DFT results

With DFT (PBE), we obtain for LuNi9Si4 in I4/mcm a largest single-site spin moment (m_max) of 0.000 Bohr magnetons. Calculations on ZrTi3MoN5 in R3m (-2.4% biaxial (0001) strain at constant perpendicular cell length) with DFT (PBEsol) yield a calculated bandgap of 0.0 eV. With PET-OMAD-S+D3(BJ) (machine-learned potential), we obtain for bismuth monochloride in C2/m (remark: doubtful: it relaxed to a cell whose proportions differ from the given one's by over 8%) a volume of 28 Å3/atom. With HSE06@PBE, we obtain for a sheet of MoTe2 (+4.5% uniaxial strain in its plane, at right angles to a shortest lattice vector, other dimensions held) an electron affinity (EA) of 3.6 eV.